[r²SCAN] Gd2MgTl (space group Fm-3m): mean atoms-in-molecules (AIM) charge on Gd = 0.98 e, mean atoms-in-molecules (AIM) charge on Mg = -0.02 e, mean atoms-in-molecules (AIM) charge on Tl = -1.94 e
[r²SCAN] SrCa2Ag9 (space group R-3m): mean atoms-in-molecules (AIM) charge on Sr = 1.41 e, mean atoms-in-molecules (AIM) charge on Ca = 1.37 e, mean atoms-in-molecules (AIM) charge on Ag = -0.46 e
[r²SCAN] La2Pt2Ga (space group C2/c, monoclinic): mean atoms-in-molecules (AIM) charge on La = 1.44 e, mean atoms-in-molecules (AIM) charge on Pt = -1.33 e, mean atoms-in-molecules (AIM) charge on Ga = -0.22 e
[r²SCAN] Hf4CoRh3 (space group I4/mmm, tetragonal): mean atoms-in-molecules (AIM) charge on Hf = 1.56 e, mean atoms-in-molecules (AIM) charge on Co = -0.95 e, mean atoms-in-molecules (AIM) charge on Rh = -1.76 e
[r²SCAN] lithium niobate (space group R3m, rhombohedral): mean atoms-in-molecules (AIM) charge on Li = 0.92 e, mean atoms-in-molecules (AIM) charge on Nb = 2.87 e, mean atoms-in-molecules (AIM) charge on O = -1.27 e
[r²SCAN] Y5CuGa4 (space group P4/mmm, tetragonal): mean atoms-in-molecules (AIM) charge on Y = 1.47 e, mean atoms-in-molecules (AIM) charge on Cu = -1.50 e, mean atoms-in-molecules (AIM) charge on Ga = -1.46 e
[r2SCAN+U+rVV10] titanium(III) oxyfluoride (space group Pmmn, orthorhombic): mean atoms-in-molecules (AIM) charge on Ti = 2.11 e, mean atoms-in-molecules (AIM) charge on O = -1.32 e, mean atoms-in-molecules (AIM) charge on F = -0.79 e
[r²SCAN] Na2Al2O(BO3)2 (space group P-31c): mean atoms-in-molecules (AIM) charge on Na = 0.90 e, mean atoms-in-molecules (AIM) charge on Al = 2.57 e, mean atoms-in-molecules (AIM) charge on B = 2.42 e, mean atoms-in-molecules (AIM) charge on O = -1.69 e